Calculations on the (11-20) surface of rhombohedral PbCdSSe (space group R3m) (8.1 Å thick) with DFT (r2SCAN) yield an average nearest-neighbor distance of 2.677 Å, a film thickness measured between the outermost atomic centers of 7.507 Å and a minimum nearest-neighbour distance of 2.627 Å.
With DFT (PBE), we obtain for the (11-20) surface of CuPt-ordered In0.5Ga0.5As (space group R3m) (6.3 Å thick) an average nearest-neighbor distance of 2.533 Å, a film thickness measured between the outermost atomic centers of 4.871 Å and a minimum nearest-neighbour distance of 2.471 Å.
With DFT (PBEsol), we obtain for the (11-20) surface of hexagonal AgAl (space group P-6m2) (10.2 Å thick) an average nearest-neighbor distance of 2.695 Å, a film thickness measured between the outermost atomic centers of 8.463 Å and a minimum nearest-neighbour distance of 2.643 Å.
Calculations on the (110) surface of IrPtAl2 (space group P4/mmm) (6.1 Å film) with DFT (PBE) yield an average nearest-neighbor distance of 2.618 Å, a film thickness measured between the outermost atomic centers of 4.265 Å and a minimum nearest-neighbour distance of 2.574 Å.
Calculations on a film, in (110) orientation, of Na2Se (thickness ≈ 10 Å, Li substituted for the outermost Na) with DFT (PBE) yield an average nearest-neighbor distance of 2.738 Å, an out-of-plane distance between the outermost atoms of 6.693 Å and a nearest-neighbour distance from a substitution site to the rest of the slab of 2.666 Å.
Calculations on an atomically thin sheet of monoclinic SnBeS2 (space group Cm) (2L) with PBE+D3(BJ) yield an average nearest-neighbor distance of 2.211 Å, an out-of-plane distance between the outermost atoms of 7.443 Å and a mean interlayer distance of 4.604 Å.
With DFT (PBE), we obtain for the (11-20) surface of rhombohedral LiNbS3 (space group R3c) (12.6 Å thick) an average nearest-neighbor distance of 2.338 Å, a film thickness measured between the outermost atomic centers of 11.86 Å and a minimum nearest-neighbour distance of 2.201 Å.
Calculations on the (100) surface of monoclinic Fe4Co (space group C2/m) (11.4 Å thick) with DFT (PBEsol) yield an average nearest-neighbor distance of 2.376 Å, a film thickness measured between the outermost atomic centers of 10.13 Å and a minimum nearest-neighbour distance of 2.312 Å.
Calculations on the (11-20) surface of wurtzite ZnSe (space group P63mc) (8.0 Å film) with DFT (PBEsol) yield an average nearest-neighbor distance of 2.386 Å, a film thickness measured between the outermost atomic centers of 6.295 Å and a minimum nearest-neighbour distance of 2.365 Å.
Calculations on the (010) surface of orthorhombic FeCoNi (space group Imm2) (3.5 Å thick) with DFT (PBEsol) yield an average nearest-neighbor distance of 2.382 Å, a film thickness measured between the outermost atomic centers of 1.679 Å and a minimum nearest-neighbour distance of 2.378 Å.
Calculations on the (11-20) surface of rhombohedral MnFePtNi (space group R3m) (5.3 Å thick) with DFT (PBEsol) (remark: not the ground state) yield an average nearest-neighbor distance of 2.434 Å, a film thickness measured between the outermost atomic centers of 4.284 Å and a minimum nearest-neighbour distance of 2.336 Å.
With DFT (PBE), we obtain for the (100) surface of orthorhombic PtNiAl2 (space group Pmn2_1) (6.2 Å thick) an average nearest-neighbor distance of 2.472 Å, a film thickness measured between the outermost atomic centers of 4.104 Å and a minimum nearest-neighbour distance of 2.427 Å.
With DFT-LDA, we obtain for a (001) film of SiO2 (about 9 Å thick, with Se for the outermost O) an average nearest-neighbor distance of 1.674 Å, an out-of-plane distance between the outermost atoms of 9.195 Å and a nearest-neighbour distance from a substitution site to the rest of the slab of 2.074 Å.
With DFT (PBE), we obtain for the (11-20) surface of rhombohedral CoNiSi4 (space group R-3m) (5.7 Å thick) an average nearest-neighbor distance of 2.313 Å, a film thickness measured between the outermost atomic centers of 3.875 Å and a minimum nearest-neighbour distance of 2.296 Å.
With DFT-LDA, we obtain for the (100) surface of orthorhombic In3P2As (space group Imm2) (4.2 Å thick) an average nearest-neighbor distance of 2.486 Å, a film thickness measured between the outermost atomic centers of 2.839 Å and a minimum nearest-neighbour distance of 2.465 Å.
With PBE+D3(BJ), we obtain for an atomically thin sheet of monoclinic NbS2Cl2 (space group C2/m) (2L) an average nearest-neighbor distance of 2.328 Å, an out-of-plane distance between the outermost atoms of 10.28 Å and a mean interlayer distance of 6.219 Å.
With DFT (r2SCAN), we obtain for the (010) surface of ScZrGa2Ge2 (space group Amm2) (9.7 Å film) an average nearest-neighbor distance of 2.741 Å, a film thickness measured between the outermost atomic centers of 8.882 Å and a minimum nearest-neighbour distance of 2.516 Å.
Calculations on the (110) surface of hafnon (HfSiO4) (9.3 Å thick) with DFT (PBEsol) yield an average nearest-neighbor distance of 1.717 Å, a film thickness measured between the outermost atomic centers of 8.853 Å and a minimum nearest-neighbour distance of 1.622 Å.
With DFT (PBE), we obtain for the (010) surface of BaPSe3 (space group P21/c) (8.1 Å film) an average nearest-neighbor distance of 2.434 Å, a film thickness measured between the outermost atomic centers of 7.696 Å and a minimum nearest-neighbour distance of 2.194 Å.
With DFT (PBEsol), we obtain for the (100) surface of tetragonal ordered Hf0.5Ti0.5O2 (space group I-4m2) (7.8 Å thick) an average nearest-neighbor distance of 1.899 Å, a film thickness measured between the outermost atomic centers of 6.599 Å and a minimum nearest-neighbour distance of 1.755 Å.
With DFT (PBEsol), we obtain for the (010) surface of orthorhombic Ga2AlAs3 (space group Imm2) (18.1 Å thick) an average nearest-neighbor distance of 2.452 Å, a film thickness measured between the outermost atomic centers of 16.55 Å and a minimum nearest-neighbour distance of 2.432 Å.
Calculations on the (11-20) surface of rhombohedral CoAl3 (space group R-3m) (7.0 Å thick) with DFT (PBEsol) yield an average nearest-neighbor distance of 2.464 Å, a film thickness measured between the outermost atomic centers of 5.730 Å and a minimum nearest-neighbour distance of 2.312 Å.
Calculations on the (11-20) surface of trigonal Cd3S2Se (space group P3m1) (4.3 Å thick) with DFT (PBE) yield an average nearest-neighbor distance of 2.498 Å, a film thickness measured between the outermost atomic centers of 2.771 Å and a minimum nearest-neighbour distance of 2.473 Å.
With PBE+D3(BJ), we obtain for an atomically thin sheet of trigonal NaTiWO4 (space group P3m1) (2L) an average nearest-neighbor distance of 2.070 Å, an out-of-plane distance between the outermost atoms of 18.59 Å and a mean interlayer distance of 10.52 Å.
With PBE+D3(BJ), we obtain for an atomically thin sheet of monoclinic ZrVAs2Cl2 (space group Pm) (2L) an average nearest-neighbor distance of 2.499 Å, an out-of-plane distance between the outermost atoms of 9.329 Å and a mean interlayer distance of 6.061 Å.
With DFT (PBE), we obtain for the (11-20) surface of trigonal ordered Hg0.25Mg0.75S0.75Se0.25 (space group P3m1) (8.3 Å thick) an average nearest-neighbor distance of 2.441 Å, a film thickness measured between the outermost atomic centers of 6.696 Å and a minimum nearest-neighbour distance of 2.372 Å.
Calculations on the (010) surface of monoclinic ScCu3In2O6 (space group C2/m) (14.8 Å thick) with DFT (PBEsol) yield an average nearest-neighbor distance of 1.895 Å, a film thickness measured between the outermost atomic centers of 13.01 Å and a minimum nearest-neighbour distance of 1.802 Å.
Calculations on the (110) surface of Heusler Ni2MnSn (space group Fm-3m) (6.4 Å film) with DFT (PBE) yield an average nearest-neighbor distance of 2.552 Å, a film thickness measured between the outermost atomic centers of 4.695 Å and a minimum nearest-neighbour distance of 2.490 Å.
With DFT (PBEsol), we obtain for the (11-20) surface of rhombohedral PbSiGe2 (space group R3m) (8.3 Å thick) an average nearest-neighbor distance of 2.489 Å, a film thickness measured between the outermost atomic centers of 7.570 Å and a minimum nearest-neighbour distance of 2.406 Å.
With DFT (PBEsol), we obtain for the (11-20) surface of CuPt-ordered In0.5Al0.5P (8.0 Å thick) an average nearest-neighbor distance of 2.388 Å, a film thickness measured between the outermost atomic centers of 6.758 Å and a minimum nearest-neighbour distance of 2.333 Å.
Calculations on the (110) surface of body-centered tetragonal ZnO (17.6 Å thick) with DFT (r2SCAN) yield an average nearest-neighbor distance of 1.916 Å, a film thickness measured between the outermost atomic centers of 15.40 Å and a minimum nearest-neighbour distance of 1.815 Å.
Calculations on the (110) surface of rock-salt HfN (space group Fm-3m) (14.5 Å thick) with DFT (PBE) yield an average nearest-neighbor distance of 2.217 Å, a film thickness measured between the outermost atomic centers of 12.68 Å and a minimum nearest-neighbour distance of 2.140 Å.